DFT results

According to r2SCAN, an O atom (bonded to 2 In and 1 Ga; 1.52 Å from the defect) at interstitial H (charge +1; as a hydroxyl; nearest metals Ga at 2.5 Å, In at 2.6 Å, In at 2.7 Å, In at 2.9 Å and Ga at 2.9 Å) in glassy InGaZnO4 (remark: not checked against measurements; a learned potential made the glass; includes a lasting rearrangement of the glass; without the cell's charged background, about 0.2 eV higher per unit of positive charge; with the core hole its sign may differ) has an initial-state O 1s core-level binding energy shift relative to the O average in the defect-free film of -0.16 eV and an initial-state O 1s core-level binding energy shift relative to the same atom in the defect-free structure of 0.48 eV.